Q: What does PBEsol + dilute-defect thermodynamics give for the point defect Ni$_{\mathrm{Al}}$ in Ni$_2$Al$_3$ (P$\bar{3}$m1) (crystallographic orbit of multiplicity 2, site-symmetry group 3m.) (remark: not checked against measurements)?
A: The effective (Arrhenius) formation energy at 300 °C (stoichiometric crystal) is 2.50 eV, the effective (Arrhenius) formation energy at 300 °C (0.2 at.% excess Al) is 3.03 eV and the effective (Arrhenius) formation energy at 300 °C (0.2 at.% excess Ni) is 1.63 eV.

Q: What does r2SCAN + dilute-defect thermodynamics give for the point defect Re$_{\mathrm{Al}}$ in Al$_6$Re (Cmcm) (site symmetry m.., multiplicity 8) (remark: not checked against measurements)?
A: The effective (Arrhenius) formation energy at 300 °C (stoichiometric crystal) is 1.94 eV, the effective (Arrhenius) formation energy at 300 °C (0.2 at.% excess Al) is 3.19 eV and the effective (Arrhenius) formation energy at 300 °C (0.2 at.% excess Re) is 0.00 eV.

Task: estimate the PBEsol + dilute-defect thermodynamics result for the point defect Si$_{\mathrm{i}}$ in W$_5$Si$_3$ (I4/mcm) (in an interstitial hole (non-split), lowest formation energy among the sites found) (remark: not checked against measurements).
Answer: effective (Arrhenius) formation energy at 300 °C (stoichiometric crystal) 5.22 eV, effective (Arrhenius) formation energy at 300 °C (0.2 at.% excess Si) 4.27 eV and effective (Arrhenius) formation energy at 300 °C (0.2 at.% excess W) 5.58 eV

Task: estimate the PBEsol + dilute-defect thermodynamics result for the point defect Sc$_{\mathrm{Al}}$ in Al$_3$Sc (Pm$\bar{3}$m) (remark: not checked against measurements).
Answer: effective (Arrhenius) formation energy at 300 °C (stoichiometric crystal) 1.65 eV, effective (Arrhenius) formation energy at 300 °C (0.2 at.% excess Al) 3.36 eV and effective (Arrhenius) formation energy at 300 °C (0.2 at.% excess Sc) 0.00 eV

Q: What does PBEsol + dilute-defect thermodynamics give for the point defect Al$_{\mathrm{i}}$ in Ni$_5$Al$_3$ (Cmmm) (aluminum and nickel sharing one Ni site as a dumbbell roughly along ⟨100⟩, axes chosen so that a < b) (remark: not checked against measurements)?
A: The effective (Arrhenius) formation energy at 300 °C (stoichiometric crystal) is 4.38 eV, the effective (Arrhenius) formation energy at 300 °C (0.2 at.% excess Al) is 4.10 eV and the effective (Arrhenius) formation energy at 300 °C (0.2 at.% excess Ni) is 4.65 eV.

Task: estimate the RPBE + dilute-defect thermodynamics result for the point defect Al$_{\mathrm{i}}$ in Al$_2$Y (Fd$\bar{3}$m) (in an interstitial hole (non-split), lowest formation energy among the sites found) (remark: not checked against measurements).
Answer: effective (Arrhenius) formation energy at 300 °C (stoichiometric crystal) 3.58 eV, effective (Arrhenius) formation energy at 300 °C (0.2 at.% excess Al) 3.04 eV and effective (Arrhenius) formation energy at 300 °C (0.2 at.% excess Y) 4.16 eV

Task: estimate the r2SCAN + dilute-defect thermodynamics result for Al_Cu–Cu_i defect pair in Cu$_3$Al (Pmmn) (lowest-energy structure of its kind found, lattice parameters b > a) (remark: not checked against measurements).
Answer: effective (Arrhenius) formation energy at 300 °C (stoichiometric crystal) 3.46 eV, effective (Arrhenius) formation energy at 300 °C (0.2 at.% excess Al) 3.20 eV and effective (Arrhenius) formation energy at 300 °C (0.2 at.% excess Cu) 3.72 eV

Task: estimate the PBEsol + dilute-defect thermodynamics result for the point defect V$_{\mathrm{Ir}}$ in IrAl (Pm$\bar{3}$m) (remark: the same calculation in r2SCAN missed its lab check on diffusion in compounds; pairs of vacancies form at almost no cost in this crystal).
Answer: effective (Arrhenius) formation energy at 300 °C (stoichiometric crystal) 0.12 eV, effective (Arrhenius) formation energy at 300 °C (0.2 at.% excess Al) 0.01 eV and effective (Arrhenius) formation energy at 300 °C (0.2 at.% excess Ir) 0.23 eV

Q: What does r2SCAN + dilute-defect thermodynamics give for the point defect V$_{\mathrm{Mo}}$ in Mo$_3$Si (Pm$\bar{3}$n) (remark: this method missed its lab check on diffusion in compounds)?
A: The effective (Arrhenius) formation energy at 300 °C (stoichiometric crystal) is 2.03 eV, the effective (Arrhenius) formation energy at 300 °C (0.2 at.% excess Mo) is 2.51 eV and the effective (Arrhenius) formation energy at 300 °C (0.2 at.% excess Si) is 1.55 eV.

Q: What does PBEsol + dilute-defect thermodynamics give for Al vacancy in Al3Ni (Pnma) (site of multiplicity 4 and symmetry .m.) (remark: the same calculation in r2SCAN missed its lab check on diffusion in compounds)?
A: The effective (Arrhenius) formation energy at 300 °C (stoichiometric crystal) is 1.59 eV, the effective (Arrhenius) formation energy at 300 °C (0.2 at.% excess Al) is 1.94 eV and the effective (Arrhenius) formation energy at 300 °C (0.2 at.% excess Ni) is 1.33 eV.

Q: What does r2SCAN + dilute-defect thermodynamics give for Si on Ti's site in Ti5Si3 (P63/mcm) (site of multiplicity 4 and symmetry 3.2) (remark: not checked against measurements; uses lower magnetic states in which it wasn't relaxed)?
A: The effective (Arrhenius) formation energy at 300 °C (stoichiometric crystal) is 3.57 eV, the effective (Arrhenius) formation energy at 300 °C (0.2 at.% excess Si) is 1.00 eV and the effective (Arrhenius) formation energy at 300 °C (0.2 at.% excess Ti) is 5.17 eV.

Task: estimate the RPBE + dilute-defect thermodynamics result for the point defect Al$_{\mathrm{i}}$ in Al$_2$Sc (Fd$\bar{3}$m) (near-⟨01-1⟩ Al-Al split interstitial on the Al site) (remark: not checked against measurements).
Answer: effective (Arrhenius) formation energy at 300 °C (stoichiometric crystal) 3.66 eV, effective (Arrhenius) formation energy at 300 °C (0.2 at.% excess Al) 3.20 eV and effective (Arrhenius) formation energy at 300 °C (0.2 at.% excess Sc) 4.12 eV

Task: estimate the r2SCAN + dilute-defect thermodynamics result for the point defect Si$_{\mathrm{i}}$ in LaSi$_2$ (I4$_1$/amd) (in an interstitial hole (non-split), lowest formation energy among the sites found) (remark: not checked against measurements).
Answer: effective (Arrhenius) formation energy at 300 °C (stoichiometric crystal) 2.57 eV, effective (Arrhenius) formation energy at 300 °C (0.2 at.% excess La) 3.32 eV and effective (Arrhenius) formation energy at 300 °C (0.2 at.% excess Si) 2.19 eV

Q: What does PBEsol + dilute-defect thermodynamics give for Al_Ni–Ni_i defect pair in NiAl (Pm$\bar{3}$m) (lowest-energy structure identified) (remark: not checked against measurements)?
A: The effective (Arrhenius) formation energy at 300 °C (stoichiometric crystal) is 5.41 eV, the effective (Arrhenius) formation energy at 300 °C (0.2 at.% excess Al) is 4.75 eV and the effective (Arrhenius) formation energy at 300 °C (0.2 at.% excess Ni) is 5.75 eV.

Task: estimate the RPBE + dilute-defect thermodynamics result for Mo on Al's site in Al8Mo3 (C2/m) (site of multiplicity 4 and symmetry m, lowest such form found, cell with β = 101°) (remark: not checked against measurements).
Answer: effective (Arrhenius) formation energy at 300 °C (stoichiometric crystal) 1.58 eV, effective (Arrhenius) formation energy at 300 °C (0.2 at.% excess Al) 3.46 eV and effective (Arrhenius) formation energy at 300 °C (0.2 at.% excess Mo) -0.01 eV

Q: What does RPBE + dilute-defect thermodynamics give for Mo_Al–Al_i defect pair in Al$_5$Mo (R$\bar{3}$c) (lowest-energy structure identified) (remark: not checked against measurements)?
A: The effective (Arrhenius) formation energy at 300 °C (stoichiometric crystal) is 5.98 eV, the effective (Arrhenius) formation energy at 300 °C (0.2 at.% excess Al) is 6.63 eV and the effective (Arrhenius) formation energy at 300 °C (0.2 at.% excess Mo) is 4.14 eV.